Computed values

RPBE ΔSCF on r2SCAN+rVV10 geometries run on bare CoSi2(111), ending in a Si-Co-Si trilayer, Co atom (bonded to 3 C and N, and to Si of the surface) of intact adsorbed Co(CO)3(NO), coverage 0.91 per nm² (remark: its lab check passed, but had no case like this; its calibration, in a metal, may not carry over; at best metastable, as a reacted form is lower; less sure for a transition metal in a compound) finished: Co 2p3/2 core-level binding energy (CLBE, Fermi-level reference, aligned to one measured peak) = 779.85 eV
r2SCAN ΔSCF on r2SCAN+rVV10 geometries run on pristine cobalt (0001) substrate, surface Co atom (bonded to 9 Co, and to Cl and Hf of the adsorbate; 0.1 Å above the adsorbate-free surface's top heavy atom; one of 2 alike) beside intact adsorbed HfCl4, adsorbate coverage of 1.19 per nm² (remark: its lab check passed, but had no case like this; its calibration, in a metal, may not carry over; about the mean of a spin-split line) finished: Co 2p3/2 core-level binding energy (CLBE, Fermi-level reference, aligned to one measured peak) = 778.30 eV